First-principles data

CrTeO4F (C2/c) was studied in r²SCAN, where its maximum spin magnetic moment on a single atom equals 2.840 Bohr magnetons. Within r²SCAN, CoTiF6 (Fm-3m) ((001)-plane biaxial strain: -1.5%) (remark: not the ground state) is found to have a maximum spin magnetic moment on a single atom of 2.599 Bohr magnetons and an average in-plane normal stress (+ tensile, − compressive) of -3.874 GPa. H12CuSnN2O6 (P-1) (+3% biaxial strain in the (100) plane, other dimensions held) was studied in PBEsol+D3(BJ), where its maximum spin magnetic moment on a single atom equals 0.592 Bohr magnetons. K6MnTe4 (P6_3mc) (collinear AFM, moments changing sign from one (0001) plane to the next) was studied in PBE, where its maximum spin magnetic moment on a single atom equals 4.052 Bohr magnetons. Within PBEsol, Ca2Mn2N (P4/mmm) ((001)-plane biaxial strain: -1%) (remark: doubtful: differences from other cells or methods may come from unequal k-meshes, smearings or other settings) is found to have a maximum spin magnetic moment on a single atom of 3.853 Bohr magnetons. Within PBEsol, ordered ReSe0.5Te1.5 (P3m1) (remark: doubtful) is found to have a maximum spin magnetic moment on a single atom of 0.498 Bohr magnetons. Within PBE, MnHgSe2 (Cm) (uniaxial [001] strain of +3%) is found to have a maximum spin magnetic moment on a single atom of 4.117 Bohr magnetons, a strain energy per atom of 3.037 meV per atom and a uniaxial normal stress (compression negative) of 1.209 GPa. Within PBE, MgCo4Ge6 (I-42m) is found to have a maximum spin magnetic moment on a single atom of 0.000 Bohr magnetons. Within PBEsol, MnZnSe2 (P3m1) ((11-20)-plane biaxial strain: -2.4%) is found to have a maximum spin magnetic moment on a single atom of 4.168 Bohr magnetons, a strain energy per atom of 7.330 meV per atom and an average in-plane normal stress (+ tensile, − compressive) of -1.895 GPa. EuZnS2 (Pnma) was studied in PBE+U, where its maximum spin magnetic moment on a single atom equals 6.730 Bohr magnetons. SbFeO3 (R3c) (spins alternating (0001) planes) was studied in LDA, where its maximum spin magnetic moment on a single atom equals 3.320 Bohr magnetons. Within r2SCAN+rVV10, CdI2-type cobalt(II) bromide is found to have a maximum spin magnetic moment on a single atom of 2.583 Bohr magnetons. When it is measured, the ordered moment is 2.8 μB (hexagonal, for Co, neutron diffraction). Within r²SCAN, Mn3TeO6 (manganese orthotellurate) (R-3) ((11-20)-plane biaxial strain: -2.25%, cell clamped out of plane) (remark: not the ground state) is found to have a maximum spin magnetic moment on a single atom of 4.526 Bohr magnetons, a strain energy per atom of 13.13 meV per atom and an average in-plane normal stress (+ tensile, − compressive) of -7.818 GPa. GdIrC4 (Pbam) was studied in PBE+U, where its maximum spin magnetic moment on a single atom equals 6.890 Bohr magnetons. Within LDA, MnPtS4 (P2/m) is found to have a maximum spin magnetic moment on a single atom of 2.362 Bohr magnetons. Within LDA, Mn2SnMoO7 (Cm) ((001)-plane biaxial strain: -2%) is found to have a maximum spin magnetic moment on a single atom of 4.172 Bohr magnetons, a strain energy per atom of 6.199 meV per atom and an average in-plane normal stress (+ tensile, − compressive) of -3.422 GPa.